1. near-interface O vacancy with added NH, for a-Al2O3 on a-InGaZnO4, z = 2.4 Å into amorphous InGaZnO4, with z = 0 at interface 1: HSE (remark: one site in one model; a nearby site is lower; a lower state of another sort isn't counted; a lower structure may be missing; not checked against measurements) reaction energy for passivation with N2 and H2 molecules as sources and sinks of atoms (negative if exothermic), EF at mid-gap of amorphous InGaZnO4 1.15 eV, ΔE_rxn for passivation from NH3 releasing H2 (exothermic negative), at mid-gap EF of amorphous InGaZnO4 2.26 eV